First-principles data

Ga3GeCN3 (No. 6), P = 3 GPa by r2SCAN -> longest N bond length in the first coordination shell 1.970 Å, ΔV/V0 -1.494 %
AlY2N3 (No. 71), +2.4% equibiaxial strain in (010) by r2SCAN -> longest N bond length in the first coordination shell 2.510 Å, ε⊥ (normal to the (010) plane) -1.696 %
AlBN2 (No. 8), P = 4.5 GPa by r2SCAN+rVV10 -> longest N bond length in the first coordination shell 1.502 Å, ΔV/V0 -1.961 %
Al3GaN3As (No. 8), P = 2 GPa by r2SCAN -> longest N bond length in the first coordination shell 2.118 Å, ΔV/V0 -1.403 %
ZrHf2N (No. 65), +1.2% axial strain in the [010] direction by r2SCAN -> longest N bond length in the first coordination shell 2.419 Å, avg. transverse strain εT -0.281 %
FeN4 (No. 2), -1% equibiaxial strain in (001) by r2SCAN -> longest N bond length in the first coordination shell 1.484 Å, ε⊥ (normal to the (001) plane) 0.533 %
Al2GaN3 (No. 44), P = 9 GPa by r2SCAN -> longest N bond length in the first coordination shell 1.935 Å, ΔV/V0 -3.938 %
Sc2AlN3 (Immm) by PBEsol -> longest N bond length in the first coordination shell 2.234 Å